{"compound": "tetragonal SrPt3Ga4", "space_group": "P4/mmm, tetragonal", "method": "LDA", "energy of formation [eV/atom]": -0.73}
{"compound": "Sc2C", "space_group": "P63mc", "method": "BEEF-vdW", "energy of formation [eV/atom]": -0.48}
{"compound": "monoclinic KGaSSe", "space_group": "C2/m, monoclinic", "method": "LDA", "remark": "doubtful: it includes the strain energy of another functional's geometry", "energy of formation [eV/atom]": -0.89}
{"compound": "NaRhS2", "space_group": "P-3m1", "method": "vdW-DF-cx", "energy of formation [eV/atom]": -0.96}
{"compound": "hexagonal ZrNbGaC", "space_group": "P-6m2, hexagonal", "method": "r²SCAN-L", "energy of formation [eV/atom]": -0.71}
{"compound": "rhombohedral Cd3HgS2Te2", "space_group": "R3m, rhombohedral", "method": "r2SCAN", "energy of formation [eV/atom]": -0.54}
{"compound": "tetragonal LaSi2NbO8", "space_group": "I-4m2, tetragonal", "method": "r2SCAN", "energy of formation [eV/atom]": -3.02}
{"compound": "hexagonal MgNb2B6", "space_group": "P6/mmm, hexagonal", "method": "r2SCAN", "energy of formation [eV/atom]": -0.63}
{"compound": "Be4Zn4S5Se3", "space_group": "R3m", "method": "PBEsol", "energy of formation [eV/atom]": -0.83}
{"compound": "tetragonal YTiCu", "space_group": "P4/nmm, tetragonal", "method": "PBEsol", "energy of formation [eV/atom]": -0.08}
{"compound": "Ag2CuAl", "space_group": "Pmmm", "method": "LAK", "remark": "doubtful: it relaxed to a cell whose proportions differ from the given one's by over 8%", "energy of formation [eV/atom]": 0.10}
{"compound": "Na5LiCl3Br3", "space_group": "P1", "method": "HSE06", "energy of formation [eV/atom]": -1.78}
{"compound": "YCu2Pb", "space_group": "Fm-3m", "method": "r2SCAN", "energy of formation [eV/atom]": -0.24}
{"compound": "SrCaGa", "space_group": "P4/nmm", "method": "AM05", "energy of formation [eV/atom]": -0.24}
{"compound": "Ba2SeTe", "space_group": "P4/mmm", "method": "LAK", "energy of formation [eV/atom]": -2.12}
{"compound": "monoclinic BaSbO3", "space_group": "C2/m, monoclinic", "method": "PBEsol", "energy of formation [eV/atom]": -2.10}
{"compound": "tetragonal Rb2HgSiSe4", "space_group": "I-42m, tetragonal", "method": "HSE06", "energy of formation [eV/atom]": -0.86}
{"compound": "monoclinic WNi3Pt", "space_group": "Cm, monoclinic", "method": "PET-OMat-S (machine-learned potential)", "energy of formation [eV/atom]": -0.19}
{"compound": "cubic Zr2MoRh", "space_group": "Fm-3m, cubic", "method": "LDA", "energy of formation [eV/atom]": -0.45}
{"compound": "Hf2VSe4Te2", "space_group": "P3m1", "method": "r2SCAN", "remark": "doubtful: it includes the strain energy of another functional's geometry", "energy of formation [eV/atom]": -1.13}
{"compound": "Zr4IrGa", "space_group": "I422", "method": "r2SCAN", "energy of formation [eV/atom]": -0.60}
{"compound": "tetragonal HfTiAg", "space_group": "P4/nmm, tetragonal", "method": "MS2", "remark": "doubtful: it includes the strain energy of another functional's geometry", "energy of formation [eV/atom]": -0.06}
{"compound": "trigonal HfSn2SSe5", "space_group": "P3m1, trigonal", "method": "r²SCAN+D3(BJ)", "energy of formation [eV/atom]": -0.86}
{"compound": "monoclinic HfSe2I2", "space_group": "C2/m, monoclinic", "method": "GAM", "remark": "doubtful: it includes the strain energy of another functional's geometry", "energy of formation [eV/atom]": -0.64}